| Formula | Space group | Case | Functional | Remark | Result |
|---|---|---|---|---|---|
| CrPd2Au | P4/mmm | - | BEEF-vdW | - | density of electronic states g(E) within roughly 0.4 eV on either side of the Fermi level 0.943 states/eV per atom; degree of spin polarisation around EF 64.36 %; maximum site-projected spin moment 3.385 μ_B |
| CaF2-type cobalt disilicide | - | iron replacing silicon, 1 of 32 replaced | SevenNet-0 (machine-learned potential) | - | substitution energy -0.1 eV |
| Hf3ZrCN3 | #221 | neutral vacant nitrogen site, supercell of 32 atoms | DFT (r2SCAN) | - | avg. 1NN radial relaxation around the defect (+ outward, − inward) 0.055 Å; maximum atomic displacement in the host lattice 0.071 Å |
| BaSrZn2SiSn | #156 | neutral native zinc interstitial, relative to the pure elements, supercell of 24 atoms | hybrid DFT (HSE06) | doubtful: it includes the strain energy of another functional's geometry | formation enthalpy 0.9 eV |
| Ga5NP2As2 | #44 | neutral vacant phosphorus site, relative to the pure elements, supercell of 30 atoms | PET-MAD-S 1.6 (machine-learned potential) | - | formation enthalpy 3.1 eV |
| Ca3YHf2As6 | #12 | - | HSEsol | - | density of electronic states g(E) within roughly 0.4 eV on either side of the Fermi level 0.223 states/eV per atom |
| InSb3S6 | #11 | two-dimensional crystal, 2 layers thick | r2SCAN+D3(BJ) | doubtful: the cells may differ in a second way, such as a distortion that only some of them made, so their differences needn't come from the stated change | electron affinity (EA) 4.5 eV |
| InGaNAs | #8 | - | PET-OMAD-S (machine-learned potential) | - | frequency of the lowest Γ-point optical mode (negative values denote imaginary frequencies) 57.18 cm^-1 |
| double perovskite lanthanum zinc titanate | - | sulfur replacing oxygen (site 3 of 3), 1 of 24 replaced | DFT-LDA | doubtful: it includes the strain energy of another functional's geometry | substitution energy 4.0 eV |
| Hf6C3O2 | C2/m | - | r2SCAN+rVV10 | doubtful: it includes the strain energy of another functional's geometry | E_f -1.7 eV per atom |
| In2Ga2BAs5 | Cm | (010) surface, 5.9 Å film | hybrid DFT (HSE06) | - | calculated Eg 0.7 eV |
| Pd2AuCu2 | - | slab cut parallel to the (001) plane, approximately 9 Å in thickness, {110}-oriented with respect to the parent tetragonal axes | DFT (r2SCAN) | - | E_vac − EF 4.6 eV |
| Ba2AuInO4 | P4/mmm | Cd substituting for In, 1 in 4 | PET-OMat-S (machine-learned potential) | - | substitution energy 2.1 eV |
| Mn2Rh3Ge(010) | #65 | 19.2-Å-thick slab | DFT (r2SCAN) | - | surface energy σ 1.7 J m⁻² |
| Pt3TaTeSe7 | #6 | - | r2SCAN+D3(BJ) | - | volume 23 A^3/atom |
| Zn3SSe2 | Cc | - | GLLB-SC | - | electron band mass 0.14 mₑ |